First-principles data

NbMnCoAl [F-43m, No. 216], (001) biaxial strain, ε = -1%
functional: PBEsol
elastic strain energy: 3.406 meV atom⁻¹
mean in-plane stress (negative in compression): -4.122 GPa

Hf3SnO8 [Pmm2, No. 25], +1% uniaxial deformation along [100]
functional: PET-OMAD-S (machine-learned potential)
elastic strain energy: 0.664 meV atom⁻¹
uniaxial normal stress (compression negative): 1.903 GPa

PbZnSSe [P3m1, No. 156], +1.5% uniaxial deformation along [0001]
functional: LDA
elastic strain energy: 0.290 meV atom⁻¹
uniaxial normal stress (compression negative): 0.262 GPa

kieserite-type MgH2SeO5 [C2/c, No. 15], +3% uniaxial deformation along [010], cell otherwise fixed
functional: PBE
elastic strain energy: 2.040 meV atom⁻¹
uniaxial normal stress (compression negative): 2.290 GPa

In3GaSe3S [P3m1], +2% biaxial strain in the (0001) plane
functional: r2SCAN+D3(BJ)
elastic strain energy: 6.228 meV atom⁻¹
mean in-plane stress (negative in compression): 1.757 GPa

tetragonal AgI [P4/nmm], +3% biaxial strain in the (001) plane
functional: PBE+D3(BJ)
elastic strain energy: 2.923 meV atom⁻¹
mean in-plane stress (negative in compression): 0.501 GPa

FeCo3Ni [Cm], -2.25% biaxial strain in the (001) plane, other dimensions held
functional: PBEsol
remark: doubtful
elastic strain energy: 19.61 meV atom⁻¹

MgZn4O5 [R-3m], -0.5% biaxial strain in the (0001) plane
functional: rigid-ion Morse (force field)
elastic strain energy: 0.541 meV atom⁻¹
mean in-plane stress (negative in compression): -1.943 GPa

Sn2SeTe, nanosheet, in-plane strain: +1%, biaxial
functional: r²SCAN
elastic strain energy: 2.070 meV atom⁻¹
mean normal membrane stress (tension positive): 0.679 N/m

Ti8Si7Ge [P2/m], +2.4% uniaxial strain along [100], other dimensions held
functional: PBE
remark: doubtful
elastic strain energy: 3.367 meV atom⁻¹

Rb2MnSe2 [Ibam, No. 72], under biaxial strain of +2.4% in the (100) plane, other dimensions fixed
functional: PET-OMat-S (machine-learned potential)
elastic strain energy: 5.070 meV atom⁻¹
mean in-plane stress (negative in compression): 0.931 GPa

Y2ScGaAlN5 [Cm], +1.5% uniaxial strain along [100]
functional: PBEsol
elastic strain energy: 2.086 meV atom⁻¹
uniaxial normal stress (compression negative): 3.983 GPa